DFT results

formula	space group	functional	remark	result
CCo2GaGd2	Immm	r2SCAN	-	elongation of the Wulff polyhedron 1.18; flatness of the Wulff construction 1.18; surface energy weighted by Wulff facet area fractions 1.46 J m⁻²; 5 nm particle formation energy -0.166 eV atom⁻¹; sphericity Ψ of the equilibrium particle shape 0.92
ordered HgTe0.75S0.25	P-4m2	r²SCAN+rVV10	with most of the surface rearranged	elongation of the Wulff polyhedron 1.15; flatness of the Wulff construction 1; Wulff area fraction of the main facet family 56 %; surface energy weighted by Wulff facet area fractions 0.22 J m⁻²; 5 nm particle formation energy -0.089 eV atom⁻¹; {001} Wulff area fraction 26 %
AlFeSc	Amm2	r2SCAN	-	elongation of the Wulff polyhedron 1.11; flatness of the Wulff construction 1.02; surface energy weighted by Wulff facet area fractions 1.754 J m⁻²; 5 nm particle formation energy -0.148 eV atom⁻¹; sphericity Ψ of the equilibrium particle shape 0.96
KRuO4	I41/a	r2SCAN	-	elongation of the Wulff polyhedron 1; flatness of the Wulff construction 1.13; surface energy weighted by Wulff facet area fractions 0.21 J m⁻²; 5 nm particle formation energy -1.197 eV atom⁻¹; sphericity Ψ of the equilibrium particle shape 0.93
N5Sc4Ti	I4/mmm	r²SCAN+rVV10	-	elongation of the Wulff polyhedron 1.01; flatness of the Wulff construction 1; surface energy weighted by Wulff facet area fractions 1.57 J m⁻²; 5 nm particle formation energy -2.042 eV atom⁻¹; sphericity Ψ of the equilibrium particle shape 0.81
BaN2Ti	P4/nmm	r2SCAN	-	elongation of the Wulff polyhedron 1; flatness of the Wulff construction 2.544; Wulff area fraction of the main facet family 57 %; surface energy weighted by Wulff facet area fractions 0.75 J m⁻²; 5 nm particle formation energy -1.410 eV atom⁻¹; sphericity Ψ of the equilibrium particle shape 0.77
CaCd2Te4Zn	I-4	r²SCAN+rVV10	with most of the surface rearranged	elongation of the Wulff polyhedron 1; flatness of the Wulff construction 1.04; Wulff area fraction of the main facet family 63 %; surface energy weighted by Wulff facet area fractions 0.38 J m⁻²; 5 nm particle formation energy -0.642 eV atom⁻¹; sphericity Ψ of the equilibrium particle shape 0.91
Li5GeAs3	C2/c	r²SCAN+rVV10	-	elongation of the Wulff polyhedron 1.15; flatness of the Wulff construction 1.06; Wulff area fraction of the main facet family 54 %; surface energy weighted by Wulff facet area fractions 0.432 J m⁻²; 5 nm particle formation energy -0.528 eV atom⁻¹; sphericity Ψ of the equilibrium particle shape 0.85
Fe3GaLi4O8	R-3m	r²SCAN+U+rVV10	-	elongation of the Wulff polyhedron 1; flatness of the Wulff construction 1.09; surface energy weighted by Wulff facet area fractions 1.07 J m⁻²; 5 nm particle formation energy -1.917 eV atom⁻¹
Co3Fe2Si	Cmmm	r2SCAN	-	elongation of the Wulff polyhedron 1.02; flatness of the Wulff construction 1.04; surface energy weighted by Wulff facet area fractions 2.398 J m⁻²; 5 nm particle formation energy -0.091 eV atom⁻¹; sphericity Ψ of the equilibrium particle shape 0.93
Ba3V2O7	I4/mmm	r2SCAN	with most of the surface rearranged	elongation of the Wulff polyhedron 1; flatness of the Wulff construction 1.66; Wulff area fraction of the main facet family 46 %; surface energy weighted by Wulff facet area fractions 0.55 J m⁻²; 5 nm particle formation energy -2.892 eV atom⁻¹; sphericity Ψ of the equilibrium particle shape 0.85
Ac2MnO5	Pnma	r²SCAN+rVV10	-	elongation of the Wulff polyhedron 1.25; flatness of the Wulff construction 1.23; Wulff area fraction of the main facet family 27 %; surface energy weighted by Wulff facet area fractions 1.306 J m⁻²; 5 nm particle formation energy -3.066 eV atom⁻¹; sphericity Ψ of the equilibrium particle shape 0.93
ordered Hf0.5Zr0.5N	R-3m	r²SCAN+rVV10	-	elongation of the Wulff polyhedron 1.01; flatness of the Wulff construction 1; Wulff area fraction of the main facet family 92 %; surface energy weighted by Wulff facet area fractions 1.972 J m⁻²; 5 nm particle formation energy -1.797 eV atom⁻¹; sphericity Ψ of the equilibrium particle shape 0.83
AlO6TeY	P-31c	r2SCAN	-	elongation of the Wulff polyhedron 1.01; flatness of the Wulff construction 1; Wulff area fraction of the main facet family 63 %; surface energy weighted by Wulff facet area fractions 1.38 J m⁻²; 5 nm particle formation energy -2.490 eV atom⁻¹; sphericity Ψ of the equilibrium particle shape 0.937
B4TaY	P6/mmm	r2SCAN	-	elongation of the Wulff polyhedron 1; flatness of the Wulff construction 1.03; Wulff area fraction of the main facet family 47 %; surface energy weighted by Wulff facet area fractions 2.595 J m⁻²; 5 nm particle formation energy -0.580 eV atom⁻¹; sphericity Ψ of the equilibrium particle shape 0.96
AlB6O18Sr6Y	R-3	r2SCAN	-	elongation of the Wulff polyhedron 1.128; flatness of the Wulff construction 1; Wulff area fraction of the main facet family 45 %; surface energy weighted by Wulff facet area fractions 1.04 J m⁻²; 5 nm particle formation energy -3.046 eV atom⁻¹; sphericity Ψ of the equilibrium particle shape 0.92